Simulation summary

- anatase titanium dioxide: DFT (PBEsol) bulk modulus 192 GPa [experimental value: bulk modulus 183 GPa (anatase)]
- hexagonal cadmium zinc oxide (CdZnO2) (P-6m2): MACE-MPA-0 (machine-learned potential) bulk modulus 117 GPa
- rhombohedral sodium bismuthate (R3c), on the lattice of NaNbO3: DFT (PBEsol) bulk modulus 158 GPa
- In3AlP4 (Pmm2): DFT (PBEsol) bulk modulus 71 GPa
- fcc indium: RPBE bulk modulus 31 GPa [experimental value: In (tetragonal, I4/mmm): bulk modulus 41.1 GPa (298 K)]
- HfSnS4 (P3m1): PET-OMat-S+D3(BJ) (machine-learned potential) bulk modulus 37 GPa
- L12 Ni3Fe (Pm-3m): DFT (PBEsol) bulk modulus 222 GPa
- rhombohedral Mn-Fe-Co-Ni compound MnFeCo3Ni3 (R-3m): MEAM (force field) bulk modulus 203 GPa
- Ga2CO (P-6m2): MACE-MPA-0 (machine-learned potential) bulk modulus 163 GPa
- Cu2CdZrSe4 (I-42m): SevenNet-l3i5 (machine-learned potential) bulk modulus 54 GPa
- Ni4N (P-43m): MACE-MPA-0 (machine-learned potential) bulk modulus 169 GPa
- trigonal zirconium diselenide (P-3m1): MACE-MPA-0+D3(BJ) (machine-learned potential) bulk modulus 30 GPa